Ti2Ag2Al in I4/mmm, neutral Ti vacancy by r²SCAN => change of the net moment by a vacancy 3.16 μB